Within r2SCAN+D4, ZnNbOCl4 (space group Cm, No. 8) is found to have a net magnetic moment μ of 0.00 μ_B/atom.
Within r2SCAN, NbMoO5(OH) (space group P2_1, No. 4) is found to have a net magnetic moment μ of 0.00 μ_B/atom.
CuSbSe2 (space group F-43m) was studied in r2SCAN, where its net magnetic moment μ equals 0.00 μ_B/atom.
Cs2Sr(TeO3)2 (space group R-3m, No. 166) was studied in r2SCAN+rVV10, where its net magnetic moment μ equals 0.00 μ_B/atom.
Within r2SCANh, AcBiO2Se (space group Cm, No. 8) is found to have a net magnetic moment μ of 0.00 μ_B/atom.
Within optB86b-vdW, HfTaSe4 (space group P2/m, No. 10) is found to have a net magnetic moment μ of 0.00 μ_B/atom.
Ca3Cu2N3 (space group I4/mmm, No. 139) was studied in r2SCAN (remark: the magnetic order is undecided), where its net magnetic moment μ equals 0.06 μ_B/atom.
Within r2SCAN+rVV10, Pb2ThS4 (space group I-42d) is found to have a net magnetic moment μ of 0.00 μ_B/atom.